compound; symmetry; functional; remark; net magnetic moment [μB per atom]
CrVWO6; P-31c; PBE; -; 0.56
Yb2MgI6; #162; r2SCAN+rVV10; -; 0.00
La3Cu2S2; #166; r²SCAN; -; 0.00
Cs2Co2O5; #166; r2SCAN+rVV10; -; 0.00
CsInCl3; #148; r2SCAN+rVV10; -; 0.00
OsC3O3I3; #2; r2SCAN+rVV10; -; 0.00
CsKGeF6; #186; r²SCAN; -; 0.00
Co2SiP4S; C2/m; PBE; -; 0.00
Mg3Ni2Sb; #227; r²SCAN; -; 0.00
Ni2BeSi; Fm-3m; PBE; -; 0.00
LuPdTl; #189; r²SCAN; -; 0.00
YZnAl; #194; r²SCAN; -; 0.00
CaY2Ni2Si4; #63; r²SCAN; -; 0.00
Eu2FeP2; #72; r²SCAN; the magnetic order is undecided; 0.00
Th2SiTe2; #164; r2SCAN+rVV10; -; 0.00
A15 W3Si; -; PBE; -; 0.00
Tl2Ni(PO4)(OH); #4; r²SCAN; the magnetic order is undecided; 0.20
Fr2CsYBr6; #87; r2SCAN+rVV10; -; 0.00
Zr2Ti2SbAs; #107; r²SCAN; -; 0.00
KCu3NiO6; R-3m; r²SCAN; the magnetic order is undecided; 0.18
γ-lead tetragermanate; -; r²SCAN; -; 0.00
SrCr2O4; Pmmn; r²SCAN; -; 0.00
NaGeO2(OH); P21; r2SCAN+rVV10; -; 0.00
WReRh; #40; r²SCAN; -; 0.00